Simulation summary

Mg4IrGe (C2/c) by DFT-r2SCAN => Vzz(Ge) 6.32 ×10²¹ V/m², asymmetry parameter of the electric field gradient at Ge 0.15, magnitude of CQ(Ge) 29.9 MHz, highest NQR transition frequency for Ge 4.98 MHz
Sc2CO (R-3m) by DFT-r2SCAN => Vzz(O) -1.35 ×10²¹ V/m², asymmetry parameter of the electric field gradient at O 0.00, magnitude of CQ(O) 0.834 MHz, highest NQR transition frequency for O 0.250 MHz
C6H6BNO4 (P21/c) by r2SCAN+rVV10 => Vzz(B) 3.00 ×10²¹ V/m², asymmetry parameter of the electric field gradient at B 0.36, magnitude of CQ(B) 2.95 MHz, highest NQR transition frequency for B 1.51 MHz, Vzz(N) -2.81 ×10²¹ V/m², asymmetry parameter of the electric field gradient at N 0.15
barium lanthanum silver antimonide (BaLaAg2Sb2) (P-3m1) by r2SCAN+rVV10 => Vzz(Ba) -2.41 ×10²¹ V/m², asymmetry parameter of the electric field gradient at Ba 0.00, magnitude of CQ(Ba) 13.7 MHz, highest NQR transition frequency for Ba 6.87 MHz, Vzz(La) 1.42 ×10²¹ V/m², asymmetry parameter of the electric field gradient at La 0.00
YNiAl intermetallic (Pbcm) by DFT-r2SCAN => Vzz(Al) -1.82 ×10²¹ V/m², asymmetry parameter of the electric field gradient at Al 0.17, magnitude of CQ(Al) 6.47 MHz, highest NQR transition frequency for Al 1.93 MHz
lithium thallium yttrium chloride (LiTl2YCl6) (P2_1/c) by r2SCAN+rVV10 => Vzz(Li) 0.007 ×10²¹ V/m², asymmetry parameter of the electric field gradient at Li 0.84, magnitude of CQ(Li) 0.0068 MHz, highest NQR transition frequency for Li 0.0038 MHz, Vzz(Tl) 3.73 ×10²¹ V/m², asymmetry parameter of the electric field gradient at Tl 0.83
potassium chromium molybdenum nitride (K2CrMoN4) (P1) by DFT-r2SCAN => Vzz(Cr) -1.03 ×10²¹ V/m², asymmetry parameter of the electric field gradient at Cr 0.93, magnitude of CQ(Cr) 3.75 MHz, highest NQR transition frequency for Cr 2.13 MHz, Vzz(Mo) -0.68 ×10²¹ V/m², asymmetry parameter of the electric field gradient at Mo 0.28
BaPdIn3 intermetallic (Cmcm) by DFT-r2SCAN => Vzz(Ba) 3.19 ×10²¹ V/m², asymmetry parameter of the electric field gradient at Ba 0.41, magnitude of CQ(Ba) 18.2 MHz, highest NQR transition frequency for Ba 9.36 MHz, Vzz(Pd) 3.37 ×10²¹ V/m², asymmetry parameter of the electric field gradient at Pd 0.49
SrEuSi (Pnma) by DFT-r2SCAN => Vzz(Sr) 2.92 ×10²¹ V/m², asymmetry parameter of the electric field gradient at Sr 0.55, magnitude of CQ(Sr) 21.5 MHz, highest NQR transition frequency for Sr 3.49 MHz, Vzz(Eu) 5.39 ×10²¹ V/m², asymmetry parameter of the electric field gradient at Eu 0.27
magnesium palladium silicide (Mg2Pd8Si) (Immm) by DFT-r2SCAN => Vzz(Mg) -0.34 ×10²¹ V/m², asymmetry parameter of the electric field gradient at Mg 0.18, magnitude of CQ(Mg) 1.64 MHz, highest NQR transition frequency for Mg 0.488 MHz, Vzz(Si) 4.22 ×10²¹ V/m², asymmetry parameter of the electric field gradient at Si 0.23
Y2CoF8 (C2/m) by r2SCAN+U => Vzz(Y) 8.18 ×10²¹ V/m², asymmetry parameter of the electric field gradient at Y 0.59, Vzz(Co) -9.89 ×10²¹ V/m², asymmetry parameter of the electric field gradient at Co 0.42, magnitude of CQ(Co) 100 MHz, highest NQR transition frequency for Co 21.1 MHz
vanadium ruthenium gallium boride (V2Ru5GaB2) (P4/mbm) by DFT-r2SCAN => Vzz(V) 2.83 ×10²¹ V/m², asymmetry parameter of the electric field gradient at V 0.34, magnitude of CQ(V) 3.55 MHz, highest NQR transition frequency for V 0.753 MHz, Vzz(Ga) 2.56 ×10²¹ V/m², asymmetry parameter of the electric field gradient at Ga 0.00